[LDA] KRb2CsS2 [P-4m2], +2.4% strain applied along the [100] axis: calculated minimum vertical band gap = 1.754 eV
[Hartree-Fock] Al2GaScN4 [P3m1], under an applied pressure of 6 GPa: calculated minimum vertical band gap = 11.83 eV
[AM05] Al2GaScO6 [R3m]: calculated minimum vertical band gap = 3.186 eV
[MS-PBEl] ZrCaO3 [R-3]: calculated minimum vertical band gap = 5.292 eV
[WC] Ba4N2HCl [R-3m]: calculated minimum vertical band gap = 1.104 eV
[HSE06] VTl3O4 [Imm2], +1.5% uniaxial deformation along [100], cell otherwise fixed: calculated minimum vertical band gap = 3.626 eV
[HSE06] Ca2MgF6 [P-31m], +3% strain applied along the [0001] axis: calculated minimum vertical band gap = 9.122 eV
[r²SCAN] HgZn2S3 [R3m]: calculated minimum vertical band gap = 1.114 eV